When monoclinic LiAl₂Pt₃Pd₆ (#12) is calculated with r2SCAN meta-GGA, the formation enthalpy is -0.54 eV atom⁻¹.

We ran MACE-MPA-0+D3(BJ) (machine-learned potential) on K2NaCrH6 (Fm-3m) and found that its formation enthalpy is -0.28 eV atom⁻¹.

We ran r2SCAN meta-GGA on Sn2Bi3InSe8 (C2/m) and found that its formation enthalpy is -0.47 eV atom⁻¹.

We ran r2SCAN meta-GGA on monoclinic V₅Se₂S₂ (#12) and found that its formation enthalpy is -0.90 eV atom⁻¹.